DFT results

DFT (PBEsol) run on MgLaNi2Si2 (P-3m1) finished: elastic constant C33 = 180.8 GPa, elastic constant C44 = 60.73 GPa, Poisson's ratio (Hill average) = 0.262, longitudinal speed of sound in a polycrystal = 5.864 km/s, transverse speed of sound in a polycrystal = 3.331 km/s, elastic Debye temperature = 432.4 K